{"formula": "bare monoclinic ZrO2(-111)", "case": "surface Zr atom (bonded to 6 O, and to O and C of the adsorbate; 0.9 Å below the adsorbate-free surface's top heavy atom) beside intact adsorbed CO2, coverage 0.75 per nm²", "xc": "r2SCAN on r2SCAN+rVV10 geometries", "Zr Bader charge (ground state) [e]": 2.66, "Bader charge on Zr in the core-hole state, including the charge of the hole [e]": 2.69}
{"formula": "Ir", "sg": "Fm-3m", "case": "cleavage through a sheet of Zr on Ir sites in the (111) plane, 3.91 Zr per nm² or 1 per 4 primitive cells of the plane, neutral cell, cut between atomic planes 2.22 Å apart, with Zr on the relaxed surface after cleaving", "xc": "r²SCAN", "Zr Bader charge [e]": 1.78, "minimum Zr-Ir distance [Å]": 2.739, "Zr height above the topmost host atom [Å]": 0.34}
{"formula": "Zr_i in amorphous TaB2", "case": "initial guess: largest voids, structure relaxed, mean across sites", "xc": "r²SCAN", "remark": "a learned potential made the glass", "Bader charge of Zr at its equilibrium site [e]": 1.51, "QTAIM atomic volume of Zr at the equilibrium position [Å3]": 11.9, "local magnetic moment of Zr in the relaxed position [Bohr magnetons]": 0, "minimum interatomic distance to Zr at its resting site [Å]": 2.31}
{"formula": "single zirconium adatom on suspended monolayer InSe without defects", "case": "relaxed adsorption geometry", "xc": "r2SCAN+rVV10", "q_Bader(Zr) [e]": 0.98, "shortest Zr-Se distance [Å]": 2.74}
{"formula": "am-HfO2 with a surface F concentration of 6.7 at./nm²", "case": "Zr atom (bonded to 4 Cl, and to 2 F of the surface) of intact adsorbed ZrCl4, adsorbed at an areal density of 0.84/nm²", "xc": "r2SCAN on r2SCAN+rVV10 geometries", "remark": "one small patch, and a learned potential made the glass; the surface is metastable, as it has a lower form; a bond of the surface opens", "Zr Bader charge (ground state) [e]": 2.54, "Bader charge on Zr in the core-hole state, including the charge of the hole [e]": 2.48, "core-hole-induced increase in the adsorbate's Bader electron count (overestimates CT)": 0.30}
{"formula": "an extra Zr atom in amorphous InGaZnO4", "case": "charge +4, mean over cells", "xc": "r²SCAN", "remark": "a learned potential made the glass", "Bader atomic charge of Zr at the TS of the hop [e]": 2.65, "saddle-point net spin moment for migration [Bohr magnetons]": 0.0, "NN distance of Zr (migration transition state, TS) [Å]": 1.97, "E_strain of the glass (transition state of migration) [eV]": 10.57}
{"formula": "an extra Zr atom in amorphous Cu50Ta50", "case": "relaxed from the largest voids, mean over sites", "xc": "r²SCAN", "remark": "a learned potential made the glass", "Bader effective charge of Zr at the easiest hop's saddle, positive for electron loss [e]": 1.30, "atomic volume of Zr from Bader analysis, saddle point of the easiest hop [Å3]": 14.2, "local magnetic moment of Zr at the transition state of the lowest-barrier jump [Bohr magnetons]": 0, "nearest-neighbor distance of Zr at the saddle point of the lowest-barrier hop [Å]": 2.54}
{"formula": "cubic ScAl", "sg": "Pm-3m, cubic", "case": "Zr diffusion by exchange with a vacancy, occupying the Sc lattice site, associated with a missing Sc atom", "xc": "r²SCAN", "Bader charge on Zr at the saddle point [e]": 0.80, "m_Zr at the TS [Bohr magnetons]": 0, "transition-state relaxation volume [Å3]": -1.2, "shortest Zr-Al interatomic distance at the saddle point [Å]": 2.72}